First-principles data

We ran DD-RSH-CAM on B on Zr's site in HfZrO4 (Cmmm) and found that its distance from the B atom to its nearest neighbour, O (charge +3) is 1.39 Å, its displacement of the B atom from the lattice site (charge +3) is 1.16 Å, its distance from the B atom to its nearest neighbour, O (charge 0) is 1.39 Å, its displacement of the B atom from the lattice site (charge 0) is 1.23 Å, its distance from the B atom to its nearest neighbour, O (charge -1) is 1.39 Å and its displacement of the B atom from the lattice site (charge -1) is 1.23 Å.